A (010) surface slab of AgNiSe₃ (thickness: approx. 12 Å, indexing: ordered cell) was studied in DFT-r2SCAN, where its calculated energy gap equals 0.00 eV.

Within DFT-r2SCAN, the (110) surface of CaNiGa2 (Cmcm) (11.2 Å film) is found to have an E_vac − EF of 4.52 eV.